DFT results

hydroxylated α-Al2O3(0001) with 15.3 bridging OH/nm², reaction O-AlMe2* + N2O → O-AlMe(OMe)* + N2 (oxidant's insertion; following O-H* + AlMe3 → O-AlMe2* + CH4; the grafted Al is bonded to one O and one OH of the surface), slab model with a 1.37 nm² lateral cell by r2SCAN+rVV10 => product-state bond length of the newly formed Al–O bond 1.72 Å, product-state bond length of the newly formed C–O bond 1.39 Å
4H-SiC(0001):OH, one OH group per outermost Si, reaction O-H* + AlMe3 → O-AlMe2* + CH4 (first ligand exchange), simulation box cross-sectional area: 0.98 nm2 by r2SCAN+rVV10 (remark: on the hexagonally stacked one of this polytype's two terraces) => product bond length r(Al–O) for the newly formed bond 1.79 Å
hydroxylated wurtzite ZnO(0001) with 5.6 bridging OH/nm², reaction O-H* + AlMe2(OiPr) → O-AlMe(OiPr)* + CH4 (first ligand exchange), slab model with a 1.08 nm² lateral cell by r2SCAN+rVV10 (remark: the polar slab has an unscreened field) => product-state bond length of the newly formed Al–O bond 1.78 Å
clean (-111) face of m-HfO2, reaction AlMe2(OiPr) → AlMe(OiPr)* + Me* (dissociative adsorption), simulation box cross-sectional area: 1.31 nm2 by r2SCAN+rVV10 => product bond length r(Al–O) for the newly formed bond 1.78 Å, product bond length r(C–Hf) for the newly formed bond 2.26 Å